DFT results

When HBr on a Si(100)-(2×1) slab whose dimers each hold one NH2 and one H, with all NH2 on the same side of the row (coverage 0.85 per nm², reacted: split into Br (unbound) and H (on N), 1 Br-H bond opened) is calculated with HSE06-D3//r2SCAN+rVV10 (remark: not checked against measurements; other products may be lower), the E_ads for reactive adsorption from the gas phase (negative if exothermic) is -1.13 eV.